r2SCAN on r2SCAN+rVV10 geometries predicts that a free-standing (111) film of 6 cation layers cut from polar orthorhombic (Pca21) HfO2 (polar axis c, 1×2 cell, with 2 × (OH⁻ added on the positive face and H⁺ added on the negative face), doped with 1 Si for Hf per 90 Å² cell, dopants in the outermost cation layer at the polarization's positive face) (remark: not checked against measurements; sensitive to the arrangement of H) has a change in vacuum-level offset upon doping (positive-polarization face minus negative-polarization face) of 0.21 eV.
r2SCAN+rVV10 predicts that one N2 molecule in SiN:H (Si-rich, amorphous, H content 13 at.%, model Si52N56H16) (lowest-energy solute site in one amorphous cell, centred 2.09 Å from the nearest atom of the solute-free host, minimum solute–host separation r(N–H) = 2.23 Å) (remark: not checked against measurements; the glass is a bond-switching model; for the intact gas, which may also react with the glass) has an energy of solution from the gas phase (negative if energetically favourable) of 0.27 eV and a zero-point correction to the dissolution energy of 0.05 eV.
HSE06 on r2SCAN geometries gives an O atom (bonded to 1 Ga and 3 Zn; 3.39 Å from the defect) at interstitial H (charge -1; as a hydroxyl; nearest metals Ga at 2.3 Å, Zn at 2.6 Å, Zn at 2.7 Å, Ga at 2.7 Å and Ga at 3.4 Å) in a-GaZnO (Ga:Zn = 1:5) (remark: such values missed their lab check; a learned potential made the glass; metals trap two of the electrons, and in HSE06 such forms are almost never as stable as charge +1) a C_Q(¹⁷O) of 1.94 MHz.
RPBE on rescaled PBEsol geometries gives atomic Br_ads on the (100) face of copper (Fm-3m) (step-site Br bonded to 2 edge plus 2 terrace Cu neighbors, non-reconstructed (9 -1 1) slab, steps ∥ [011], 11.4 Å terraces, 7.6 Å of step per adsorbate) (remark: not checked against measurements) a ΔE vs. lowest-energy terrace site of -0.06 eV.
LC-ωPBE-D3(BJ)/SMD//B3LYP-D4 predicts that the aqueous oxidation of the Ge-Si bond of GeH2(OH)-SiH3 (a cluster model of SiGe) by H2O2 with F⁻ (3 further explicit waters, etchant at 1 mol/L, its parts already together, multistep oxidation) (remark: this method missed its lab check) has a reactant-complex free energy at 25 °C, referenced to the free reactants of 11.4 kJ/mol, a Gibbs free energy of the first transition state (Si-O bond formation and 2 H transfers) relative to the separated reactants at 25 °C of 72.9 kJ/mol, a free energy of the intermediate before bond cleavage with respect to the isolated reactants at 25 °C of 69.1 kJ/mol, a Gibbs energy of the second transition state relative to the separated reactants (Ge-O forms, Ge-Si breaks and O-O breaks, 25 °C) of 104.3 kJ/mol and a relative Gibbs energy of the post-reaction complex (25 °C, separated reactants as zero) of -423.6 kJ/mol.
optB88-vdW//PBE0-D3(BJ) predicts that the gas-phase reaction IrCl3 → IrCl2 + Cl (remark: not checked against measurements; spin-orbit coupling is treated only roughly) has a ΔH_298K of reaction of 278.2 kJ/mol.
RPBE//rev-vdW-DF2 gives the reaction Ir(CH2CHCHCH2)(Cp)* → Ir(cyclo[CCHCHCHCH])(CH2CHCHCH2)* + H* on Ir(111) precovered with 5.6 CO per nm² (surface cell area 1.61 nm²) (remark: the barrier may be too low, as DFT didn't follow the whole path) a coverage-induced shift of the transition-state energy from its clean-surface value, both relative to the gas phase of 0.21 eV.
HSE06-D3(BJ)//r2SCAN+rVV10 predicts that the etch step (*C)2(*CH)CH + CF3(g) → (*C)2(*CH)C• + CHF3(g) (CF3• taking H) on (2×1)-reconstructed diamond(100), dimer atoms each terminated by one H (1.01 nm² surface cell) (remark: its k-points omit Γ, so the gap may be too wide) has a vacuum-referenced energy of the slab's lowest unoccupied state after reaction and desorption of any volatile product of -1.46 eV.
DFT-PBEsol gives a substitutional Pt impurity at the Ta site next to a vacancy on the Ta sublattice in θ-tantalum mononitride (at the energy minimum of the migration path) (remark: not checked against measurements) a relaxation volume of -1.2 Å³.
r2SCAN on HSE06 geometries gives a substitutional Al impurity at the Ge site next to a substitutional Al impurity at the Ge site in rutile germania (P4_2/mnm) (charge 0, spin 1, about Cs symmetry, nucleus: O with 2 Ge at 1.88 Å and 1 Al at 1.89 Å, 2.65 Å from the atom with the most spin, mean of 2 alike) (remark: in a test radical the isotropic part was over 25% off the all-electron value) an a_iso(¹⁷O) of -4.08 MHz and an anisotropic ¹⁷O hyperfine coupling constant b (A∥ = a + 2b) of -3.89 MHz.
rev-vdW-DF2//r2SCAN+rVV10 gives the etch step (*Ge)(*Si)(*SiF)GeF + F(g) → (*Si)(*SiF)GeF2 + *Ge• (F• breaking the Ge-Ge back bond) on Si0.5Ge0.5(100)(2×1) with one F per dimer atom (at a site where one Ge atom starts bonded to F at 1.74, Si at 2.40, Si at 2.47, Ge at 2.44 Å, 1.22 nm² cell) (remark: not checked against measurements; its electronic state is in doubt; one random arrangement of the alloy) a product energy with respect to the separated reactants of -3.29 eV.
HSE06 on r2SCAN geometries predicts that bulk GaAs (F-43m) in which 3.12% of the gallium sites are occupied by mercury (impurity density 6.9×10²⁰ cm⁻³) (periodic charge-neutral doping, pristine r2SCAN lattice constants, SOC not included) (remark: this method missed its lab check) has a Burstein–Moss shift of the undoped host at the same hole concentration in the rigid-band approximation of 0.437 eV, an optical effective mass of the undoped host at the same hole concentration in the rigid-band approximation of 0.403 m_e and an unscreened plasma energy E_p for an equal density of holes in the frozen band structure of the undoped crystal of 1.53 eV.
DFT-HSE06 predicts that a substitutional F impurity at the O site next to a substitutional Hf impurity at the Al site in corundum (aluminum oxide) (charge +1, spin 1/2, about C1 symmetry, nucleus: Al with 6 O at 1.81 to 1.99 Å, 3.55 Å from the atom with the most spin) (remark: the isotropic part lacks core polarization) has a principal ²⁷Al hyperfine coupling of smallest magnitude of 20.2 MHz, an intermediate-magnitude principal value of the ²⁷Al hyperfine tensor of 20.3 MHz and a largest-magnitude principal value of the ²⁷Al hyperfine tensor of 24.2 MHz.
transition-state theory on RPBE with r2SCAN+rVV10's prefactor predicts that an individual aluminum atom adsorbed on the (111) surface of gold under an equibiaxial compressive strain of 1.5% (remark: not checked against measurements; the prefactor is assumed, and may be tenfold off; only a scale, as the barrier is under 3 kT) has a rate constant k_ex(100 °C) per path for exchange with a surface atom of 1.9e+11 s⁻¹, a rate constant k_ex(250 °C) per path for exchange with a surface atom of 4.4e+11 s⁻¹ and a rate constant k_ex(400 °C) per path for exchange with a surface atom of 7.1e+11 s⁻¹.
r2SCAN+rVV10 gives the etch step (*Ge)(*Si)(*SiCl)SiCl + Cl2(g) → (*Si)(*SiCl)SiCl2 + *GeCl (Cl2 breaking the Si-Ge back bond; Ge in place of one of the site's Si neighbours) on Si(100)-(2×1), with one Cl on each dimer atom (1.18 nm² cell) a change in zero-point energy upon adsorption, before reaction of 0.01 eV and a zero-point energy correction to the reaction energy relative to the separated reactants of 0.03 eV.
PBEsol on rescaled r2SCAN geometries predicts that the B_i-C_i defect pair in molybdenum (Im-3m) (108-site supercell, pair separation 3.67 Å, 1 common host neighbor, B coordinated by 6 Mo and C by 6 Mo) (remark: not checked against measurements; the interaction reaches far, so further shells and periodic images may matter) has a binding energy (positive for attraction) of 0.330 eV.